First-principles data

crystal, space group, system, method, result
cubic ordered Ba0.5Sr0.5Hf0.5Zr0.5O3, F-43m, -, "G0W0@r2SCAN, with spin-orbit coupling where it matters, averaged at 300 K, over all directions", mean electron mass by G0W0 0.543 mₑ
monoclinic LaVN3, C2/m, "temperature: 300, grain: 20, mass of: V, mass: 180.9", "Boltzmann equation in r2SCAN, with V's mass set to 180.9", "share of the lattice thermal conductivity that is tunnelling between modes at 300 K by the Boltzmann equation in r2SCAN, with one element's mass changed 24.32 %; share of the heat-carrying phonons' scattering that is by four-phonon collisions at 300 K by the Boltzmann equation in r2SCAN, with one element's mass changed 9.1 %; free path beyond which half of the heat is carried at 300 K by the Boltzmann equation in r2SCAN, with one element's mass changed 3.8 nm; lattice thermal conductivity along a at 300 K by the Boltzmann equation in r2SCAN, with one element's mass changed 1.73 W/(m K); lattice thermal conductivity along b at 300 K by the Boltzmann equation in r2SCAN, with one element's mass changed 2.03 W/(m K); lattice thermal conductivity along c at 300 K by the Boltzmann equation in r2SCAN, with one element's mass changed 1.51 W/(m K)"
tetragonal ScNb2O6, P42/mnm, -, PBEsol+U, "electronic permittivity 5.91; lowest optical vibration at Γ 90 cm⁻¹; highest vibration at Γ, with the longitudinal shift 790 cm⁻¹"
orthorhombic Tl5Nb2S4Br9, Immm, -, the Bethe-Salpeter equation for an X-ray absorption spectrum (on r2SCAN's bands), cross-section at the first peak of the S K edge by the Bethe-Salpeter equation 0.40 Mb